AlClI* → AlCl* + I* on the Al-terminated Al$_3$Ta(110) surface / RPBE//rev-vdW-DF2 (remark: this method puts whole depositions too far uphill) / reaction energy (each species adsorbed separately) 0.34 eV
bond scission of adsorbed CH$_2$CO that gives CH$_2$C* and O* on rhodium (111) / rev-vdW-DF2 (remark: not checked against measurements) / reaction energy (each species adsorbed separately) -0.28 eV
AlN(0001) terminated by 75% Al-NH$_2$ and 25% Al-NH$_3$, following the surface step N-H(s) + MoF$_6$ → N-MoF$_5$(s) + HF, reaction MoF5* + H2 → MoHF4* + HF, 1.00 nm² cell / ωB97M-V//r²SCAN+rVV10 (remark: not checked against measurements; the adsorbed by-product has given its proton to another atom; the polar slab has an unscreened field; the precursor's own reaction is doubtful; the reference surface relaxed to a lower form) / reaction energy (from the separated reactants to the adsorbed products) 0.74 eV / desorption energy of the gaseous product 0.01 eV
SiClCH3* → SiCH3* + Cl* on Co(0001) / rev-vdW-DF2 (remark: not checked against measurements) / reaction energy (each species adsorbed separately) -0.55 eV
hydroxylated m-HfO$_2$(-111), OH_t = 2.3 nm⁻² and OH_br = 2.3 nm⁻² (t = terminal, br = bridging), reaction O-H* + (O)2Hf(NMe2)2* → (O)3Hf(NMe2)* + HNMe2 (later ligand exchange; following O-H* + Hf(NMe2)4 → O-Hf(NMe2)3* + HNMe2 and then O-H* + O-Hf(NMe2)3* → (O)2Hf(NMe2)2* + HNMe2; the grafted Hf is bonded to four O of the surface), 1.31 nm² cell / ωB97M-V//r²SCAN+rVV10 (remark: not checked against measurements; may be largely strain; the initial surface has a lower form) / reaction energy (to the separated products) 1.88 eV / reaction energy (to the adsorbed products, before desorption) 0.05 eV
loss of one Cl atom from adsorbed Hf(NH$_2$)Cl to the Hf/N-terminated HfN(100) surface, leaving Hf(NH$_2$)* and Cl* / rev-vdW-DF2 (remark: this method puts whole depositions too far uphill; the program warned about an electronic state) / reaction energy (each species adsorbed separately) 1.04 eV
CH$_4$* → CH$_3$* + H* step on an Mo(110) surface pre-dosed with 7.1 CH$_3$ per nm², 1.12 nm² cell / rev-vdW-DF2 (remark: not checked against measurements) / reaction energy (each species adsorbed separately) 0.07 eV
amorphous Si3N4 with 4.3 NH2 and 4.3 NH per nm², reaction N-H* + Ru(EtCp)(dmpd) → N-Ru(EtCp)* + Hdmpd (Ru(EtCp)(dmpd) = (2,4-dimethylpentadienyl)(ethylcyclopentadienyl)ruthenium) at a full inhibitor layer of acetylacetone (enol) (bound by Hacac + NH2* → C5H7O2* + NH3; 3.4 per nm²), less one molecule per cell,, 1.16 nm² cell / optB88-vdW//r²SCAN+rVV10 (remark: not checked against measurements; its edge-sharing tetrahedra may be unusually reactive; one patch of a glass that a learned potential made; the separated products may be too high; the slab has a lower form) / reaction energy (from the separated reactants to the separated products) 1.50 eV
Ni–ligand bond scission in Ni(CH$_3$N(CH$_3$)CH$_2$CHN(CH$_3$)CH$_3$)Cl$_2$* giving NiCl$_2$* + CH$_3$N(CH$_3$)CH$_2$CHN(CH$_3$)CH$_3$* over Si-terminated NiSi$_2$(111) / rev-vdW-DF2 (remark: this method puts whole depositions too far uphill) / reaction energy (each species adsorbed separately) -1.52 eV
otherwise H-passivated Si(001)-2×1 surface, reaction SiH3* → SiH* + H2(g) (elimination from an adsorbed fragment; the group's H leaves with one of its own H atoms) at the two atoms of one dimer (Ge-SiH3 and Ge-H), 2.36 nm² cell / RPBE//r²SCAN+rVV10 (remark: not checked against measurements; other bonds change too) / reaction energy (to the separated products) 1.78 eV / reaction energy (to the adsorbed products, before desorption) 1.83 eV / desorption energy of the gaseous product -0.05 eV
the reaction CH3OH* → CH2OH* + H* on Si-terminated tetragonal MoSi2(112) / optB88-vdW//rev-vdW-DF2 (remark: not checked against measurements) / reaction energy (each species adsorbed separately) -0.39 eV
reaction Si(CH3)(OC(CF3)(CHC(CF3)(O)))* → hfac* + SiCH3* on Cu(111), hfac: hexafluoroacetylacetonate / r²SCAN+rVV10//rev-vdW-DF2 (remark: not checked against measurements) / reaction energy (each species adsorbed separately) 0.62 eV
formation of cyclo[C(C)CHCHC(CC)CHCH]* and H* from cyclo[C(CC)CHCHC(CH)CHCH]* on the Ru(0001) facet / rev-vdW-DF2 (remark: not checked against measurements) / reaction energy (each species adsorbed separately) -0.20 eV
Si(100)-(2×1), with one H on each dimer atom, reaction Si-H* + SiH3(NSi2H6) → Si-SiH3* + disilazane, 1.18 nm² cell / r²SCAN+rVV10 (remark: not checked against measurements) / reaction energy (from the separated reactants to the adsorbed products) -0.04 eV / reaction energy (from the separated reactants to the separated products) 0.24 eV / desorption energy of the gaseous product 0.28 eV
amorphous SiO$_2$ surface with an OH density of 4.1 nm⁻², reaction O-H* + Ru(EtCp)2 → O-Ru(EtCp)* + EtCpH (Ru(EtCp)2 = bis(ethylcyclopentadienyl)ruthenium) at a full inhibitor layer of butyl(dimethylamino)dimethylsilane (bound by SiMe2(nBu)(NMe2) + H* → SiC6H15* + C2H7N; 2.1 per nm²), less one molecule per cell,, 1.45 nm² cell / ωB97M-V//r²SCAN+rVV10 (remark: not checked against measurements; one patch of a glass that a learned potential made; the separated products may be too high; the slab has a lower form) / reaction energy (from the separated reactants to the separated products) 1.89 eV
bare TiN(100), reaction Mo(NtBu)2(NMe2)2 → Mo(NtBu)2(NMe2)* + NMe2* (Mo(NtBu)2(NMe2)2 = bis(tert-butylimido)bis(dimethylamido)molybdenum), 1.78 nm² cell / RPBE//r²SCAN+rVV10 (remark: not checked against measurements) / reaction energy (from the separated reactants to the adsorbed products) 0.25 eV